Computed values

* monoclinic Zr4Ti2In3N3 (C2/c): r²SCAN electrons per atom (filled shells, Zr 4d) 2.8, band centre from the Fermi level (filled shells, Zr 4d) -2.85 eV, electrons per atom (filled shells, Ti 3d) 2.7, band centre from the Fermi level (filled shells, Ti 3d) -2.33 eV, electrons per atom (filled shells, In 5s) 1.1, band centre from the Fermi level (filled shells, In 5s) -5.82 eV
* tetragonal Y2PtAu3Ga4 (P-4m2): r²SCAN electrons per atom (filled shells, Ga 4s) 1.2, band centre from the Fermi level (filled shells, Ga 4s) -7.04 eV, electrons per atom (filled shells, Ga 4p) 2.4, band centre from the Fermi level (filled shells, Ga 4p) -3.51 eV